the gas-phase silylation NbCl5 + Si2H6 → Nb(SiH3)Cl4 + SiH3Cl by ωB97X-D3(BJ) -> r(Nb–Si) for the bond formed in the first product 2.59 Å, BO_Mayer(Nb–Si) of the new bond in product 1 0.95, q_Nb (Hirshfeld, product 1) 0.63 e, interatomic distance R(Si-Cl) of the newly created bond in the second product 2.05 Å, Mayer bond order of the second product's new silicon–chlorine bond 1.13, net charge on Si in the second product from Hirshfeld population analysis 0.34 e
the gas-phase silylation NbI5 + SiH4 → Nb(SiH3)I4 + HI by ωB97X-D3(BJ) -> r(Nb–Si) for the bond formed in the first product 2.61 Å, BO_Mayer(Nb–Si) of the new bond in product 1 0.93, q_Nb (Hirshfeld, product 1) 0.41 e, interatomic distance R(H-I) of the newly created bond in the second product 1.61 Å, Mayer bond order of the second product's new hydrogen–iodine bond 0.99